Q: What does GGA-PBEsol give for the (111) surface plane of Cu (d_slab = 16.5 Å)?
A: The surface energy is 1.6 J/m².
Measurements on Cu (Fm-3m) find a mean surface energy of 1.7 J/m² (solid-vapor).

Q: What does GGA-PBEsol give for the (11-20) surface plane of AlCu in #187 (d_slab = 12.4 Å)?
A: The DOS within ~0.2 eV of EF is 0.298 states/eV per atom.

Q: What does GGA-PBE give for the (001) surface plane of ZrAs2 in #62 (d_slab = 18.2 Å)?
A: The WF is 4.3 eV.

Q: What does HSE03 give for a neutral Zr antisite on the Cd site (site 2 of 2) in Cd2HfZrO6 in #146 (simulation box of 30 atoms)?
A: The calculated width of the largest electronic gap close to EF is 2.280 eV and the calculated energy gap between occupied and unoccupied states is 0.457 eV.

Q: What does AM05 give for the (11-20) surface plane of GeSiC2 in #160 (d_slab = 4.7 Å)?
A: The WF is 4.9 eV.

Task: estimate the PET-OMAD-S (machine-learned potential) result for Cd4MgZnSe2Te4 in #156.
Answer: compression modulus 43 GPa

Task: estimate the HSEsol result for TiSiC2 in P3m1.
Answer: calculated lowest direct band-gap energy E_dir 1.695 eV

Task: estimate the GGA-PBEsol result for Ga4AlP5 in #119 (remark: doubtful).
Answer: me* 0.34 m_e

Task: estimate the BLYP result for the (100) surface plane of monoclinic CoGe (d_slab = 5.8 Å).
Answer: DOS within ~0.2 eV of EF 0.885 states/eV per atom

Task: estimate the GGA-PBEsol result for the (110) surface plane of CoPt2Ni in #47 (d_slab = 8.6 Å).
Answer: calculated band gap Eg 0.0 eV

Task: estimate the PBE+rVV10L result for zinc-blende GaSb in F-43m (remark: doubtful: it includes the strain energy of another functional's geometry).
Answer: formation enthalpy -0.1 eV/atom
Experiment gives GaSb (F-43m) a formation enthalpy of -41.8 kJ/mol (298 K).

Q: What does r2SCAN+rVV10 give for a 2D slab of 2H-MoTe2 (3 monolayers)?
A: The ionization potential is 5.0 eV.
In the lab, MoTe2 (P63/mmc) shows an ionisation energy of 4.9 eV ((0001) face, photoemission).

Task: estimate the HSE06+D3(BJ) result for the (110) surface plane of 3C-SiC in #216 (9.2 Å slab, dangling bonds saturated with H).
Answer: E_vac − E_CBM 2.8 eV

Q: What does r²SCAN give for rhombohedral Ca3SiO5?
A: The calculated width of the largest electronic gap close to EF is 3.822 eV and the calculated energy gap between occupied and unoccupied states is 3.822 eV.

Task: estimate the r²SCAN result for the (001) surface of Mg2ZnO3 in I4/mmm (12.7 Å film).
Answer: calculated lowest direct band-gap energy E_dir 3.849 eV

Task: estimate the optB88-vdW result for TiMoS4 in P-6m2 (remark: doubtful).
Answer: DOS within ~0.4 eV of EF 0.199 states/eV per atom

Q: What does r²SCAN give for a thin (100)-oriented layer of CoCuAl (about 7 Å thick, with tin in place of the outermost aluminum)?
A: The DOS within ~0.2 eV of EF is 0.593 states/eV per atom, the spin polarization around the Fermi energy is -33.27 % and the largest local magnetic moment (spin contribution) is 1.776 μB.

Q: What does GGA-PBEsol give for Ni substituting for Al (site 2 of 6) in TaNbMo2Al12 in #47 (with 4.17% nickel)?
A: The DOS within ~0.4 eV of EF is 0.352 states/eV per atom.

Task: estimate the PBE+D3(BJ) result for a 2D slab of tetradymite-type Sb2SeTe2 in #166 (2 monolayers).
Answer: E_vac − E_CBM 4.3 eV

Task: estimate the PET-OMAD-S+D3(BJ) (machine-learned potential) result for a 2D slab of Sn2GeSe6 in #162 (2 monolayers).
Answer: cleavage energy Ecl 0.6 J/m²

Task: estimate the TPSS result for the (11-20) surface plane of K2PtC2 in #164 (d_slab = 10.2 Å) (remark: doubtful: it includes the strain energy of another functional's geometry).
Answer: surface energy 0.3 J/m²

Task: estimate the GGA-PBEsol result for a 2D slab of H2Al2SO3 (remark: doubtful).
Answer: ionization potential 2.8 eV

Task: estimate the GGA-PBEsol result for the (100) surface plane of Mn2RuPtP2 in #31 (d_slab = 3.6 Å).
Answer: surface energy 1.9 J/m²

Task: estimate the PBE+D3(BJ) result for P substituting for Se (site 3 of 4) in W3MoSe8 in #25 (substituted fraction x = 1/16).
Answer: unit-cell parameter a 3.284 Å, b-axis length 12.58 Å, cell parameter along the c axis 5.688 Å, ⟨d⟩ from the doped site to its 3 NNs 2.411 Å and relative change in mean atomic volume -1.327 %

Q: What does MACE-MPA-0 (machine-learned potential) give for Sn5Sb in #8 (remark: without LO-TO splitting)?
A: The highest-frequency Γ mode without LO–TO splitting is 114 cm⁻¹.

Q: What does GGA-PBEsol give for substitutional Pt in Ir (substituted fraction x = 1/27)?
A: The unit-cell parameter a is 3.836 Å, the ⟨d⟩ from the doped site to its 12 NNs is 2.733 Å and the relative change in mean atomic volume is 0.253 %.

Task: estimate the GGA-PBEsol result for the (10-11) surface plane of GeSb2Te4 in #166 (d_slab = 11.0 Å).
Answer: surface energy 0.4 J/m²

Task: estimate the LDA result for the (11-20) surface plane of Cd2Zn3S4Se in #160 (d_slab = 6.0 Å).
Answer: E_vac − E_CBM 4.1 eV

Task: estimate the GGA-PBE result for a neutral Pd-on-Te antisite in Pd2TeSe3 in P21 (24-atom cell, from the pure elements).
Answer: E_form 1.5 eV

Q: What does rev-vdW-DF2 give for Ge2SeS in #6?
A: The average volume per atom is 22 Å³/atom.

Task: estimate the GGA-PBE result for the (010) surface of WMoGeSi3 in Amm2 (4.6 Å film).
Answer: surface energy 2.0 J/m²

Task: estimate the GGA-PBEsol result for a sheet of SnPtSe3S.
Answer: ionization potential 5.4 eV